{"formula": "amorphous SiO₂ surface of 4.1 OH/nm² carrying the O-MoO₂Br* product of the MoO₂Br₂ step O-H* + MoO₂Br₂ → O-MoO₂Br* + HBr", "case": "reaction MoO2Br* + H2 → MoHO2* + HBr, A = 1.45 nm² per cell", "xc": "r2SCAN+rVV10", "remark": "not checked against measurements; one patch of a glass that a learned potential made; the reference surface relaxed to a lower form; the slab has a lower form", "reaction energy (from the separated reactants to the adsorbed products) [eV]": 1.13, "reaction energy (from the separated reactants to the separated products) [eV]": 1.45, "desorption energy of the gaseous product [eV]": 0.33}
{"formula": "IGZO (InGaZnO₄)", "sg": "P2/m", "case": "Se-on-O substitution (Se_{O}), Ga and Zn ordered in rows, charge +3, spin 1/2, on the O site with 1 Ga and 3 In at a mean 2.15 Å, about C1 symmetry, nucleus: Zn with 4 O at 1.94 to 2.15 Å, 2.92 Å from the atom with the most spin", "xc": "r2SCAN on HSE06 geometries", "remark": "this charge is never the stable one; the isotropic part lacks core polarization", "isotropic ⁶⁷Zn hyperfine coupling a [MHz]": -5.68, "axial ⁶⁷Zn hyperfine coupling b (A∥ = a + 2b) [MHz]": 0.41}
{"formula": "surface step CH₃C(O)₂CHC(CH)O* + O* → CH₃C(O)₂CHC(C)O* + OH* on the (101̄1) face of ruthenium", "xc": "rev-vdW-DF2", "remark": "not checked against measurements", "reaction energy (each species adsorbed separately) [eV]": 0.07}
{"formula": "hydroxylated monoclinic HfO2(-111), with 2.3 terminal OH and 2.3 bridging OH per nm², after adsorbing 3.1 HCl per nm²", "case": "reaction HCl(g) → HCl(surface, split or whole), 1.31 nm² cell", "xc": "rev-vdW-DF2//r2SCAN+rVV10", "remark": "not checked against measurements; a rebuilt layer, which a real surface needn't reach", "mean reaction energy (from zero up to this coverage) [eV]": -1.56, "mean reaction energy (from 1.5 per nm² up to this coverage) [eV]": -1.44}